Q: What does rev-vdW-DF2//r2SCAN+rVV10 give for the reaction O-H* + SiH3(NiPr2) → O-SiH2(NiPr2)* + H2 (SiH3(NiPr2) = (diisopropylamino)silane) on amorphous SiO2 with 4.1 OH per 100 Å² of surface (simulation cell cross-section 1.45 nm²) (remark: r2SCAN+rVV10 missed its lab check on barriers; one patch of a glass that a learned potential made; the slab has a lower form)?
A: The transition-state energy referenced to the reactants at infinite separation is 0.45 eV.

Q: What does rev-vdW-DF2//r2SCAN+rVV10 give for the reaction [C4H9S]* + Ru(tmm)(CO)3 → [C4H9S]Ru(tmm)(CO)2* + CO (Ru(tmm)(CO)3 = tricarbonyl(trimethylenemethane)ruthenium) at a full inhibitor layer of butanethiol (bound by BuSH + OH* → C4H9S* + H2O; 3.1 per nm²) on amorphous Ta2O5 with 4.7 OH per 100 Å² of surface (simulation cell cross-section 1.27 nm²) (remark: not checked against measurements; an unconfirmed saddle; one patch of a glass that a learned potential made; the slab has a lower form)?
A: The transition-state energy referenced to the reactants at infinite separation is 1.41 eV and the transition-state energy relative to the adsorbed state is 1.96 eV.

Q: What does rev-vdW-DF2//r2SCAN+rVV10 give for the reaction Mo(CO)6 → Mo(CO)5* + CO at a full inhibitor layer of methanethiol (bound by MeSH + OH* → CH3S* + H2O; 4.5 per nm²), less one molecule per cell, on amorphous Al2O3 with 7.2 OH per 100 Å² of surface (simulation cell cross-section 1.11 nm²) (remark: not checked against measurements; from a constrained structure, not a true saddle; one patch of a glass that a learned potential made; the slab has a lower form)?
A: The transition-state energy referenced to the reactants at infinite separation is 1.91 eV and the transition-state energy relative to the adsorbed state is 2.46 eV.

Q: What does r2SCAN+rVV10 give for the reaction TiCl4 → TiCl3* + Cl* at a full inhibitor layer of butanethiol (bound by BuSH → C4H9S* + ½ H2; 5.7 per nm²), less one molecule per cell, on clean Ru(0001) surface (simulation cell cross-section 1.57 nm²) (remark: not checked against measurements; the inhibitors move aside, over an unknown barrier; the top may be a constrained point on the way into the layer)?
A: The transition-state energy referenced to the reactants at infinite separation is -0.10 eV and the ΔE_TS = E_TS(with inhibitor) − E_TS(without inhibitor), best site on each surface is 3.23 eV.

Task: estimate the HSE06-D3(BJ)//r2SCAN+rVV10 result for the reaction [C4H10O3Si]H* + HfCp(NMe2)3 → [C4H10O3Si]Hf(C5H5)(NMe2)2* + HNMe2 (HfCp(NMe2)3 = (cyclopentadienyl)tris(dimethylamido)hafnium) at a full inhibitor layer of butyltrihydroxysilane (bound by Si(nBu)(OH)3 + NH2* → SiC4H11O3* + NH3; 3.4 per nm²) on amorphous Si3N4, surface groups: 4.3 NH2/nm² + 4.3 NH/nm² (simulation cell cross-section 1.16 nm²) (remark: not checked against measurements; an unconfirmed saddle; its edge-sharing tetrahedra may be unusually reactive; one patch of a glass that a learned potential made; the slab has a lower form).
Answer: transition-state energy referenced to the reactants at infinite separation 0.09 eV and transition-state energy relative to the adsorbed state 0.79 eV

Task: estimate the rev-vdW-DF2//r2SCAN+rVV10 result for the reaction Ru(tmm)(CO)3 → Ru(tmm)(CO)2* + CO (Ru(tmm)(CO)3 = tricarbonyl(trimethylenemethane)ruthenium) at a full inhibitor layer of acetic acid (bound by AcOH + OH* → C2H3O2* + H2O; 4.1 per nm²), less one molecule per cell, on amorphous TiO2 with 4.1 OH per 100 Å² of surface (simulation cell cross-section 1.46 nm²) (remark: not checked against measurements; from a constrained structure, not a true saddle; one patch of a glass that a learned potential made).
Answer: transition-state energy referenced to the reactants at infinite separation 1.01 eV, transition-state energy relative to the adsorbed state 1.71 eV and ΔE_TS = E_TS(with inhibitor) − E_TS(without inhibitor), best site on each surface -0.04 eV

Q: What does rev-vdW-DF2//r2SCAN+rVV10 give for the reaction HfCl4 → HfCl3* + Cl* at a full inhibitor layer of (dimethylamino)trimethylsilane (bound by SiMe3(NMe2) + H* → SiC3H9* + C2H7N; 2.5 per nm²) on amorphous HfO2 with 6.7 OH per 100 Å² of surface (simulation cell cross-section 1.19 nm²) (remark: not checked against measurements; a higher saddle may lie on the way; from a constrained structure, not a true saddle; one patch of a glass that a learned potential made)?
A: The transition-state energy referenced to the reactants at infinite separation is -0.52 eV, the transition-state energy relative to the adsorbed state is 0.27 eV and the ΔE_TS = E_TS(with inhibitor) − E_TS(without inhibitor), best site on each surface is 1.24 eV.

Q: What does RPBE//r2SCAN+rVV10 give for the reaction GeCl2(g) → GeCl2* (addition to dangling bonds; the Ge atom bridges the two sites) at the two atoms of the upper terrace's last dimer (bare Si and bare Si) on clean Si(001)-2×1 with rebonded SB steps (4.73 nm² cell) (remark: r2SCAN+rVV10 missed its lab check on barriers; a lower path may exist; other bonds change too; the steps were kept buckled, though a level form with spins is lower in some methods)?
A: The apparent barrier referenced to separated reactants is -0.46 eV and the reverse reaction barrier is 0.51 eV.

Q: What does optB88-vdW//r2SCAN+rVV10 give for the reaction [C4H10O3P]* + Mo(cht)(CO)3 → [C4H10O3P]Mo(cht)(CO)2* + CO (Mo(cht)(CO)3 = tricarbonyl(cycloheptatriene)molybdenum) at a full inhibitor layer of butylphosphonic acid (bound by BuPO3H2 → PC4H10O3* + ½ H2; 5.9 per nm²), less one molecule per cell, on bare Mo(110) (1.54 nm² cell) (remark: not checked against measurements; a structure isn't fully relaxed; from a constrained structure, not a true saddle; the reference layer relaxed to a lower form)?
A: The transition-state energy referenced to the reactants at infinite separation is 4.16 eV and the transition-state energy relative to the adsorbed state is 4.91 eV.

Q: What does optB88-vdW//r2SCAN+rVV10 give for the reaction [C5H4N]* + Ru(tmm)(CO)3 → [C5H4N]Ru(tmm)(CO)2* + CO (Ru(tmm)(CO)3 = tricarbonyl(trimethylenemethane)ruthenium) at a full inhibitor layer of pyridine (bound by pyridine → C5H4N* + ½ H2; 4.7 per nm²), less one molecule per cell, on clean Cu(111) surface (simulation cell cross-section 1.48 nm²) (remark: not checked against measurements; from a constrained structure, not a true saddle)?
A: The transition-state energy referenced to the reactants at infinite separation is 2.46 eV and the transition-state energy relative to the adsorbed state is 3.20 eV.

Task: estimate the optB88-vdW//r2SCAN+rVV10 result for the reaction [C5H4N]* + Mo(NtBu)2(NMe2)2 → NMe2* + [C5H4N]Mo(NtBu)2(NMe2)* (Mo(NtBu)2(NMe2)2 = bis(tert-butylimido)bis(dimethylamido)molybdenum) at a full inhibitor layer of pyridine (bound by pyridine → C5H4N* + ½ H2; 4.7 per nm²) on clean W(110) surface (simulation cell cross-section 1.48 nm²) (remark: not checked against measurements; from a constrained structure, not a true saddle).
Answer: transition-state energy referenced to the reactants at infinite separation 5.06 eV and transition-state energy relative to the adsorbed state 6.03 eV